DFT results

formula  symmetry  system  method  result
Sr₆PdCd₂  P6̄2m  wavelength: 633, thickness: 10  PBEsol  CIELAB chroma C*_ab 13; flat-surface solar absorptance 35 %; visible light transmission (VLT) at 10 nm film thickness 51 %; hyperbolic window width ΔE 0.00 eV; ΔR between polarizations at 633 nm 1 points; volume-normalized absorption cross-section of a small spherical particle in water, averaged over λ = 400–700 nm 48.3 μm² per μm³
Ca4Pt3  P4/mmm  wavelength: 633, thickness: 10  PBEsol  CIELAB chroma C*_ab 24; flat-surface solar absorptance 36 %; visible light transmission (VLT) at 10 nm film thickness 46 %; hyperbolic window width ΔE 0.00 eV; ΔR between polarizations at 633 nm 2 points
Li₅Al₆H₄  P3̄m1  wavelength: 633, thickness: 10  r²SCAN+rVV10  CIELAB chroma C*_ab 1; flat-surface solar absorptance 16 %; visible light transmission (VLT) at 10 nm film thickness 12 %; hyperbolic window width ΔE 0.55 eV; ΔR between polarizations at 633 nm 16 points
Ca₂Pb₅Si  P4/mmm  wavelength: 532, thickness: 10  PBEsol  CIELAB chroma C*_ab 2; flat-surface solar absorptance 18 %; visible light transmission (VLT) at 10 nm film thickness 22 %; hyperbolic window width ΔE 0.00 eV; ΔR between polarizations at 532 nm 1 points
ScZr₂Ru₂Cu  P3̄m1  wavelength: 633, thickness: 10  PBE  CIELAB chroma C*_ab 4; flat-surface solar absorptance 42 %; visible light transmission (VLT) at 10 nm film thickness 24 %; hyperbolic window width ΔE 0.00 eV; ΔR between polarizations at 633 nm 2 points; volume-normalized absorption cross-section of a small spherical particle in water, averaged over λ = 400–700 nm 12.0 μm² per μm³
SnNb₂CCl₂  P3̄m1  wavelength: 633, thickness: 10  PBEsol  CIELAB chroma C*_ab 5; flat-surface solar absorptance 36 %; daylight transmission through a film of thickness 10 nm 41 %; hyperbolic window width ΔE 1.05 eV
CaAu₂  P6/mmm  wavelength: 633, thickness: 10  PBEsol  CIELAB chroma C*_ab 23; flat-surface solar absorptance 39 %; visible light transmission (VLT) at 10 nm film thickness 44 %; hyperbolic window width ΔE 0.39 eV; ΔR between polarizations at 633 nm 42 points
PtGaAl  F-43m  wavelength: 532, thickness: 10  PBE  CIELAB chroma C*_ab 45; flat-surface solar absorptance 24 %; daylight transmission through a film of thickness 10 nm 59 %; hyperbolic window width ΔE 0.00 eV
IrAl2Ge3  I4cm  wavelength: 300, thickness: 10  PBEsol  CIELAB chroma C*_ab 1; flat-surface solar absorptance 35 %; visible light transmission (VLT) at 10 nm film thickness 14 %; hyperbolic window width ΔE 0.00 eV; ΔR between polarizations at 300 nm 10 points
Ba₃Ca₄Pt  R3̄m  wavelength: 800, thickness: 10  PBEsol  CIELAB chroma C*_ab 5; flat-surface solar absorptance 37 %; visible light transmission (VLT) at 10 nm film thickness 44 %; hyperbolic window width ΔE 0.00 eV; ΔR between polarizations at 800 nm 4 points
SrPb₂Sn  P4/mmm  wavelength: 532, thickness: 10  PBEsol  CIELAB chroma C*_ab 2; flat-surface solar absorptance 19 %; visible light transmission (VLT) at 10 nm film thickness 22 %; hyperbolic window width ΔE 0.00 eV; ΔR between polarizations at 532 nm 1 points
SrGa₃  I4₁/amd  wavelength: 633, thickness: 10  r²SCAN+rVV10  CIELAB chroma C*_ab 4; flat-surface solar absorptance 42 %; visible light transmission (VLT) at 10 nm film thickness 19 %; hyperbolic window width ΔE 0.14 eV; ΔR between polarizations at 633 nm 1 points
PdSn  Pm3̄m  wavelength: 633, thickness: 10  PBE  CIELAB chroma C*_ab 12; flat-surface solar absorptance 28 %; daylight transmission through a film of thickness 10 nm 37 %; hyperbolic window width ΔE 0.00 eV
Ta₃Ga  Pm3̄n  wavelength: 633, thickness: 10  r²SCAN  CIELAB chroma C*_ab 4; flat-surface solar absorptance 39 %; daylight transmission through a film of thickness 10 nm 16 %; hyperbolic window width ΔE 0.00 eV
BaGeSiH  P4/nmm  wavelength: 633, thickness: 10  r²SCAN  CIELAB chroma C*_ab 6; flat-surface solar absorptance 52 %; visible light transmission (VLT) at 10 nm film thickness 50 %; hyperbolic window width ΔE 0.40 eV; ΔR between polarizations at 633 nm 15 points
PdPb  P6₃/mmc  wavelength: 633, thickness: 10  PBEsol  CIELAB chroma C*_ab 11; flat-surface solar absorptance 26 %; daylight transmission through a film of thickness 10 nm 35 %; hyperbolic window width ΔE 0.00 eV
Sc₂Os₆C  Fm3̄m  wavelength: 633, thickness: 10  r²SCAN  CIELAB chroma C*_ab 12; flat-surface solar absorptance 36 %; visible light transmission (VLT) at 10 nm film thickness 33 %; hyperbolic window width ΔE 0.00 eV; ΔR between polarizations at 633 nm 0 points; volume-normalized absorption cross-section of a small spherical particle in water, averaged over λ = 400–700 nm 12.2 μm² per μm³
Zr₃Se₄  Cmmm  wavelength: 633, thickness: 10  PBEsol  CIELAB chroma C*_ab 9; flat-surface solar absorptance 45 %; daylight transmission through a film of thickness 10 nm 53 %; hyperbolic window width ΔE 0.00 eV
BaPd₂Ge₂  I4/mmm  wavelength: 633, thickness: 10  PBE  CIELAB chroma C*_ab 20; flat-surface solar absorptance 44 %; daylight transmission through a film of thickness 10 nm 41 %; hyperbolic window width ΔE 0.00 eV
NaAl6Ge  Cmcm  wavelength: 633, thickness: 10  r²SCAN+rVV10  CIELAB chroma C*_ab 6; flat-surface solar absorptance 22 %; visible light transmission (VLT) at 10 nm film thickness 8 %; hyperbolic window width ΔE 0.81 eV; ΔR between polarizations at 633 nm 10 points
LiGeSb  F4̄3m  wavelength: 250, thickness: 10  r²SCAN  CIELAB chroma C*_ab 0.00; flat-surface solar absorptance 9 %; daylight transmission through a film of thickness 10 nm 19 %; hyperbolic window width ΔE 0.00 eV
NaPdAg₆  Fm3̄m  wavelength: 633, thickness: 10  r²SCAN  CIELAB chroma C*_ab 7; flat-surface solar absorptance 20 %; visible light transmission (VLT) at 10 nm film thickness 46 %; hyperbolic window width ΔE 0.00 eV; ΔR between polarizations at 633 nm 0 points
Li₂NiGe  F4̄3m  wavelength: 633, thickness: 10  PBEsol  CIELAB chroma C*_ab 21; flat-surface solar absorptance 32 %; visible light transmission (VLT) at 10 nm film thickness 52 %; hyperbolic window width ΔE 0.00 eV; ΔR between polarizations at 633 nm 0 points; volume-normalized absorption cross-section of a small spherical particle in water, averaged over λ = 400–700 nm 35.0 μm² per μm³
CaPd₂In  Fm3̄m  wavelength: 633, thickness: 10  PBE  CIELAB chroma C*_ab 12; flat-surface solar absorptance 31 %; visible light transmission (VLT) at 10 nm film thickness 50 %; hyperbolic window width ΔE 0.00 eV; ΔR between polarizations at 633 nm 0 points